{"compound": "CaRuP", "space_group": "P4/nmm", "method": "DFT-r2SCAN", "product of resistivity and electron mean free path along the least favourable axis [×10⁻¹⁶ Ω m²]": 16.3}